According to PBEsol, LiVTiSe4 (space group Cm, monoclinic) has a smallest interatomic separation of 2.488 Å.
At the PBEsol level, a neutral Au vacancy in Cs3Au2I (space group P4/mmm) (24-atom cell) (remark: doubtful) shows a total spin magnetic moment of the cell of 0.482 μ_B and a largest on-site spin moment of 0.005 μ_B.
At the LAK level, the (010) surface of In2AlAs3 (space group Imm2) (18.9 Å film) (remark: doubtful: it includes the strain energy of another functional's geometry) shows a surface energy σ of 0.61 J/m².
According to HSE06, a vanadium-on-bismuth substitution in SrBi2O6 (space group P-31m, trigonal) (on 1 of 6 sublattice sites) has a unit-cell edge length a of 5.456 Å, a c of 5.386 Å, an average bond length at the dopant site (6 nearest neighbors) of 1.879 Å and a change in average atomic volume of -3.169 %.
At the optB88-vdW level, Zr6PdBi2 (space group P31m, trigonal) shows an electronic DOS in a window of about ±0.4 eV centered on the Fermi energy of 0.817 states/eV per atom.
At the PBEsol level, a neutral Mg-on-In antisite (site 1 of 2) in MgIn2GeO6 (space group R3) (40-atom cell, from the pure elements) shows a defect formation enthalpy ΔH_f of -0.24 eV.
According to PBEsol, CdSnZnO3 (space group P21/m) has a volume per atom of 13.9 Å^3/atom.
According to r²SCAN+rVV10, Cd substituting for Al in MgTi2Ir2Co2Al (space group P-4m2) (1 in 4) (remark: doubtful: it includes the strain energy of another functional's geometry) has a substitution energy of 2.56 eV.
At the LAK level, Na2Sb2Se3S (space group Pm, monoclinic) shows a median energy of optical transitions of 3.834 eV.
At the EAM (force field) level, the (101) surface of TiTa4W5 (space group P4/mmm) (9.4 Å film) shows a surface energy σ of 2.57 J/m².
At the SevenNet-0 (machine-learned potential) level, MgLu2Ni9 (space group R3m, rhombohedral) shows a formation energy from the elements of -0.41 eV per atom.
At the r²SCAN level, the (100) InAlO3 surface (space group Pnma, orthorhombic) (t_film = 7.9 Å) shows an electron affinity χ of 4.72 eV.
According to OFR2, SnPtO4 (space group C2/m, monoclinic) (remark: doubtful) has a CBM effective mass of 2.00 m_e.
According to r²SCAN, CaPd4Zn2 (space group I4/mmm, tetragonal) has a volume per atom of 16.5 Å^3/atom.
At the PBEsol level, a neutral v(O) center (site 2 of 3) in La6NO5 (space group C2/m, monoclinic) (36 atoms per supercell, pure elements as reference) shows a defect formation enthalpy ΔH_f of 6.68 eV.
At the r²SCAN level, the (11-20) surface of Zr6AlN (space group R-3) (4.2 Å film) shows a vacuum work function of 3.48 eV.
At the HISS level, PtS2Cl2 (space group C2/m, monoclinic) shows a calculated minimum direct energy gap of 1.808 eV.
According to HLE17, Mg5CdSSe5 (space group P31m) has a harmonic mean of the directional hole effective masses of 0.709 m_e.
At the r²SCAN level, a neutral v(Au) center in Sc3Au2CuZn3 (space group P31m, trigonal) (27-atom supercell) shows a mean radial shift ⟨Δr⟩ of the defect's first neighbours (negative if inward) of -0.047 Å and a maximum displacement of a host atom from its unrelaxed position of 0.111 Å.
According to OFR2, a Pb(Ta) center in Ta2GaC MAX phase (space group P6_3/mmc, hexagonal) (on 1 of 16 sublattice sites) has an electronic DOS in a window of about ±0.4 eV centered on the Fermi energy of 0.379 states/eV per atom.
At the PET-OMat-S (machine-learned potential) level, a neutral Rb vacancy in RbKPtTe2 (space group Imm2) (40-atom cell, from the pure elements) shows a defect formation enthalpy ΔH_f of 1.53 eV.
At the PBEsol level, Sr2FeRuO6 (space group Fm-3m, cubic) (remark: doubtful) shows a bulk elastic modulus of 154 GPa.
At the r²SCAN+SOC level, W substituting for Si in Nb5Si3 (space group P63/mcm) (5.56% W) shows an electronic DOS in a window of about ±0.4 eV centered on the Fermi energy of 0.584 states/eV per atom.
At the rMS-RPBEl level, a Fe(Mn) center in β-manganese(IV) oxide (on 1 of 8 sublattice sites) shows an electronic DOS in a window of about ±0.4 eV centered on the Fermi energy of 0.085 states/eV per atom, a near-E_F spin polarization of 28.28 %, a total spin magnetic moment of the cell of 0.998 μ_B and a largest on-site spin moment of 2.659 μ_B.